Simulation summary

At the r²SCAN+U level, Am2Mn2BaO7 [I4/mmm] shows an orbital-resolved DOS at EF for Ba 5d (eV⁻¹ per Ba atom) of 0.005, an orbital-resolved DOS at EF for Mn 3d (eV⁻¹ per Mn atom) of 0.19, an orbital-resolved DOS at EF for Am 6d (eV⁻¹ per Am atom) of 0.052, an orbital-resolved DOS at EF for Am 5f (eV⁻¹ per Am atom) of 0.86 and an orbital-resolved DOS at EF for O 2p (eV⁻¹ per O atom) of 0.060.